First-principles data

* gaseous ScEt2(OH), name: diethyl(hydroxo)scandium: r2SCAN-D4//ωB97X-D3(BJ) (remark: not checked against measurements) IP_vert 7.56 eV, adiabatic ionization energy (AIE) 7.03 eV, adiabatic electron affinity (rearranged anion) 0.37 eV, vertical photodetachment energy of the anion in its rearranged form 0.80 eV